Simulation summary

Within RPBE on rescaled r2SCAN geometries, an excess chlorine atom in a-Ta4N5 (in one cell, at the highest saddle of the easiest endless path, with nearby atoms Ta 2.47, N 2.53, N 2.55, Ta 2.55, N 2.58, Ta 2.60, Ta 2.78, N 2.81, Ta 2.81, Ta 2.96 Å away, without zero-point energy) (remark: not checked against measurements; a most stable site has a host atom moved to another place, and a lower one may have been missed; an unconverged hop may be higher; for H in metallic glasses such barriers are mostly above the measured ones; a learned potential made the glass) is found to have an activation energy for diffusion of 3.34 eV.

an excess chlorine atom in a-Ta4N (in one cell, at the highest saddle of the easiest endless path, with nearby atoms Ta 2.30, Ta 2.30, Ta 2.41, Ta 2.51, Ta 2.79, Ta 2.80 Å away, without zero-point energy) was studied in RPBE on rescaled r2SCAN geometries (remark: not checked against measurements; a most stable site has a host atom moved to another place, and a lower one may have been missed; for H in metallic glasses such barriers are mostly above the measured ones; a learned potential made the glass), where its activation energy for diffusion equals 3.42 eV.

an extra Cl atom in amorphous Al60Ti40 (mean over cells, without zero-point energy) was studied in DFT (r2SCAN) (remark: not checked against measurements; a site's energy may be too low, if the glass itself settled; a most stable site has a host atom moved to another place, and a lower one may have been missed; the glass itself settled at a site, which makes this unsure; the chain of hops may not join up in DFT; for H in metallic glasses such barriers are mostly above the measured ones; a learned potential made the glass), where its activation energy for diffusion equals 2.13 eV.

an excess carbon atom in a-TaC (mean over cells, without zero-point energy) was studied in PBEsol on rescaled r2SCAN geometries (remark: not checked against measurements; the glass itself settled at a site, which makes this unsure; a cell of the glass isn't fully settled; the settled glass's own saddles weren't calculated, which makes the barrier unsure; a most stable site has a host atom moved to another place, and a lower one may have been missed; the chain of hops may not join up in DFT; exchange with the host's own atoms wasn't searched, and may be easier; for H in metallic glasses such barriers are mostly above the measured ones; a learned potential made the glass), where its activation energy for diffusion equals 3.11 eV.

Within RPBE on rescaled r2SCAN geometries, an excess nitrogen atom in a-W2C (mean over cells, without zero-point energy) (remark: not checked against measurements; a most stable site has a host atom moved to another place, and a lower one may have been missed; the chain of hops may not join up in DFT; for H in metallic glasses such barriers are mostly above the measured ones; a learned potential made the glass) is found to have an activation energy for diffusion of 2.53 eV.

Within DFT (r2SCAN), an excess sulfur atom in a-TaN (in one cell, at the highest saddle of the easiest endless path, with nearby atoms N 1.61, Ta 2.33, Ta 2.34, Ta 2.80 Å away, without zero-point energy) (remark: not checked against measurements; the glass itself settled at a site, which makes this unsure; the glass itself settled at a saddle, which makes this unsure; a most stable site has a host atom moved to another place, and a lower one may have been missed; one hop may have a higher saddle; for H in metallic glasses such barriers are mostly above the measured ones; a learned potential made the glass) is found to have an activation energy for diffusion of 5.68 eV.

Within DFT (r2SCAN), an extra Cl atom in amorphous Ta50Si20N30 (in one cell, at the highest saddle of the easiest endless path, with nearby atoms Ta 2.50, Si 2.54, Ta 2.54, N 2.56, Si 2.60, Ta 2.62, N 2.65 Å away, without zero-point energy) (remark: not checked against measurements; a site's energy may be too low, if the glass itself settled; a most stable site has a host atom moved to another place, and a lower one may have been missed; the chain of hops may not join up in DFT; for H in metallic glasses such barriers are mostly above the measured ones; a learned potential made the glass) is found to have an activation energy for diffusion of 2.97 eV.

an excess oxygen atom in a-W2C (in one cell, at the highest saddle of the easiest endless path, with nearby atoms W 1.95, W 1.99, W 2.07, W 2.38, W 2.47 Å away, without zero-point energy) was studied in PBEsol on rescaled r2SCAN geometries (remark: not checked against measurements; for H in metallic glasses such barriers are mostly above the measured ones; a learned potential made the glass), where its activation energy for diffusion equals 2.76 eV.